ordered In0.75Ga0.25Se (space group #156) by PET-OMat-S+D3(BJ) (machine-learned potential) -> elastic stiffness constant C44 7.12 GPa
ScGa2AlO6 (space group #146) by MACE-MPA-0 (machine-learned potential) (remark: without LO-TO splitting) -> highest phonon wavenumber at q = 0 (without LO–TO splitting) 656 1/cm